Calculated properties

K3Pu2SbTe6 (C2/m) / r2SCAN+rVV10 / Sb-site V_zz -3.92 ×10²¹ V/m² / asymmetry parameter of the electric field gradient at Sb 0.20 / unsigned quadrupole coupling constant (QCC) of Sb 51.4 MHz / Sb NQR frequency ν_NQR (highest line) 15.3 MHz
orthorhombic C2H8N6O2 (Pna2_1, orthorhombic) / r2SCAN+rVV10 / electron occupation of the 2p subshell per nitrogen atom 3.7 / centre of gravity of the occupied N 2p states with respect to the top of the valence band -4.76 eV